Relaxed structures from a DFT study of a free-standing 4.01 nm thick (110) film of RuAl (Pm-3m); 19 atomic layers

They can include metastable forms, forms that only their symmetry keeps from distorting, and reference structures, such as a clean host or a free molecule. Many lattices were held, and may come from another functional.

A film (19 Al and 19 Ru atoms), relaxed in PBEsol:
38
Lattice="2.983 0 0 0 4.2186 0 0 0 53" pbc="T T F"
Al 1.492 2.109 7.55
Ru 0 0 7.565
Al 1.492 0 9.648
Ru 0 2.109 9.65
Ru 0 0 11.74
Al 1.492 2.109 11.737
Ru 0 2.109 13.839
Al 1.492 0 13.85
Al 1.492 2.109 15.947
Ru 0 0 15.955
Al 1.492 0 18.064
Ru 0 2.109 18.058
Ru 0 0 20.171
Al 1.492 2.109 20.166
Al 1.492 0 22.28
Ru 0 2.109 22.277
Ru 0 0 24.39
Al 1.492 2.109 24.389
Al 1.492 0 26.5
Ru 0 2.109 26.5
Ru 0 0 28.61
Al 1.492 2.109 28.611
Al 1.492 0 30.72
Ru 0 2.109 30.723
Ru 0 0 32.829
Al 1.492 2.109 32.834
Al 1.492 0 34.936
Ru 0 2.109 34.942
Ru 0 0 37.045
Al 1.492 2.109 37.053
Al 1.492 0 39.15
Ru 0 2.109 39.161
Ru 0 0 41.26
Al 1.492 2.109 41.263
Al 1.492 0 43.352
Ru 0 2.109 43.35
Ru 0 0 45.435
Al 1.492 2.109 45.45

A film (19 Al and 19 Ru atoms), relaxed in r2SCAN:
38
Lattice="2.983 0 0 0 4.2186 0 0 0 53" pbc="T T F"
Ru 0 0 7.531
Al 1.492 2.109 7.562
Al 1.492 0 9.628
Ru 0 2.109 9.647
Ru 0 0 11.734
Al 1.492 2.109 11.741
Al 1.492 0 13.847
Ru 0 2.109 13.848
Ru 0 0 15.957
Al 1.492 2.109 15.958
Al 1.492 0 18.066
Ru 0 2.109 18.064
Ru 0 0 20.173
Al 1.492 2.109 20.172
Al 1.492 0 22.281
Ru 0 2.109 22.282
Ru 0 0 24.391
Al 1.492 2.109 24.391
Al 1.492 0 26.5
Ru 0 2.109 26.5
Ru 0 0 28.609
Al 1.492 2.109 28.609
Al 1.492 0 30.719
Ru 0 2.109 30.718
Ru 0 0 32.827
Al 1.492 2.109 32.828
Al 1.492 0 34.934
Ru 0 2.109 34.936
Ru 0 0 37.043
Al 1.492 2.109 37.042
Al 1.492 0 39.153
Ru 0 2.109 39.152
Ru 0 0 41.266
Al 1.492 2.109 41.259
Al 1.492 0 43.372
Ru 0 2.109 43.353
Al 1.492 2.109 45.438
Ru 0 0 45.469
